Formula  Space group  Case  Theory  Mean lattice thermal conductivity at 900 K by the Boltzmann equation in r2SCAN [W/(m K)]  Lattice thermal conductivity in its worst direction at 900 K by the Boltzmann equation in r2SCAN [W/(m K)]  Ratio of the best direction's lattice thermal conductivity to the worst's at 900 K by the Boltzmann equation in r2SCAN  Mean width of the phonons, as a share of their frequency, at 900 K by the Boltzmann equation in r2SCAN [%]  Share of the lattice thermal conductivity that is tunnelling between modes at 900 K by the Boltzmann equation in r2SCAN [%]
BeSnAsP  Cc, #9  temperature: 900  Boltzmann equation in r2SCAN  7.46  7.05  1.11  1.99  1.13